With DFT (PBEsol), we obtain for CaTiO3 perovskite ((110) film at +2% biaxial strain, space group Pna21, pseudocubic axes a ≤ b) (remark: the same calculation in PBEsol on the r2SCAN+rVV10 structure missed its lab check) an aa component of the electronic dielectric tensor of 6.18, an optical dielectric constant along the b axis of 6.18 and an ε_∞ along c of 5.80.
With DFT-LDA, we obtain for anatase-type TiO2 containing 1 interstitial H and 1 O-site N for every 16 formula units (lowest arrangement found, stress-free, space group Pm, the ideal anatase cell's axes a ≤ b) (remark: the same calculation in PBEsol on the r2SCAN+rVV10 structure missed its lab check) an aa component of the electronic dielectric tensor of 6.95, an optical dielectric constant along the b axis of 7.04 and an ε_∞ along c of 6.32.
Calculations on rutile-phase TiO2 with 1 substitutional Sn on the Ti sublattice per 8-formula-unit supercell ((110) film clamped to the lattice of IrO2, space group P1, the ideal rutile cell's axes a ≤ b) with DFT-LDA (remark: the same calculation in PBEsol on the r2SCAN+rVV10 structure missed its lab check) yield an aa component of the electronic dielectric tensor of 7.11, an optical dielectric constant along the b axis of 7.10 and an ε_∞ along c of 7.85.
Calculations on SrTiO3 (perovskite, 8 f.u. cell, 4 Ca in place of Sr) (one quasi-random cell, (001) film at +1% biaxial strain, space group Pm, pseudocubic axes a ≤ b) with PBEsol on r²SCAN+rVV10 geometries (remark: this method missed its lab check; for one orientation of the dopants) yield an aa component of the electronic dielectric tensor of 5.52, an optical dielectric constant along the b axis of 5.90 and an ε_∞ along c of 6.05.
With DFT-LDA, we obtain for SrHfO3 perovskite ((110) film at 0% biaxial strain, space group P-1, pseudocubic axes a ≤ b) (remark: the same calculation in PBEsol on the r2SCAN+rVV10 structure missed its lab check) an aa component of the electronic dielectric tensor of 4.44, an optical dielectric constant along the b axis of 4.47 and an ε_∞ along c of 4.47.
Calculations on perovskite SrTiO3 with 1 Mg for Ti and 2 Ta for Ti in 8 formula units (lowest arrangement found, stress-free, space group P1, pseudocubic axes a ≤ b ≤ c) with DFT (PBEsol) (remark: the same calculation in PBEsol on the r2SCAN+rVV10 structure missed its lab check; its symmetry isn't settled) yield an aa component of the electronic dielectric tensor of 5.53, an optical dielectric constant along the b axis of 5.53 and an ε_∞ along c of 5.42.
Calculations on rutile TiO2 with 2 In for Ti and 1 O vacancy in 8 formula units (lowest arrangement found, stress-free, space group Imm2, the ideal rutile cell's axes a ≤ b) with PBEsol on r²SCAN+rVV10 geometries (remark: this method missed its lab check) yield an aa component of the electronic dielectric tensor of 5.66, an optical dielectric constant along the b axis of 5.66 and an ε_∞ along c of 6.30.
With PBEsol on r²SCAN+rVV10 geometries, we obtain for perovskite SrTiO3 with 1 Ti replaced by Zn and 2 Sr by La in a supercell of 4 formula units (lowest arrangement found, stress-free, space group P1, pseudocubic axes a ≤ b ≤ c) (remark: this method missed its lab check) an aa component of the electronic dielectric tensor of 5.87, an optical dielectric constant along the b axis of 5.76 and an ε_∞ along c of 5.71.